Simulation summary

Q: What does DFT-PBEsol give for Cd8S6SeTe (space group R3m) (-2% uniaxial strain along [0001])?
A: The lowest optical phonon frequency at Γ (imaginary shown as negative) is 16.49 cm-1.

Task: estimate the MACE-MPA-0 (machine-learned potential) result for BaScPdCd (space group R3m).
Answer: V/N 30.0 Å³ per atom

Q: What does hybrid DFT (HSE06) give for In₂AlPSb₂ (space group Cm, No. 8) (under 4 GPa)?
A: The lowest optical phonon frequency at Γ (imaginary shown as negative) is 47.42 cm-1.

Q: What does DFT-PBEsol give for Co₂PtNi (space group I4/mmm, No. 139) ((100) biaxial strain, ε = -2%)?
A: The lowest optical phonon frequency at Γ (imaginary shown as negative) is 165.6 cm-1.

Task: estimate the rVV10 result for silicon monosulfide (space group Cmc2₁, No. 36) ((010) biaxial strain, ε = +3%).
Answer: V/N 23.0 Å³ per atom

Q: What does DFT (r2SCAN) give for La2MnO4 (space group I4/mmm) (remark: not the ground state; without LO-TO splitting)?
A: The highest optical phonon frequency at Γ is 464 cm-1.

Q: What does hybrid DFT (HSE06) give for Ag₂Zn₅Al (space group I4/mmm, No. 139)?
A: The computed bandgap energy is 0.00 eV.

Q: What does HSE12 give for Pt₄Pd₅Au₃ (space group Cm, No. 8)?
A: The V/N is 15.5 Å³ per atom.